Simulation summary

formula; symmetry; system; theory; remark; result
Ti2CN; I41/amd; Pt dopant on a C site (Pt_C), ordered phase of the alloy; RPBE on r²SCAN geometries; not checked against measurements; dissolution energy of Pt with bulk Pt and diamond as reference states 4.68 eV
an extra W atom in amorphous Si4O5N2; -; charge +3, Fermi level at mid-gap, mean over cells' lowest sites; PBEsol on r²SCAN geometries; "not checked against measurements; a learned potential made the glass"; "E_sol vs. bulk W 8.39 eV; incorporation energy relative to an isolated W atom -0.76 eV"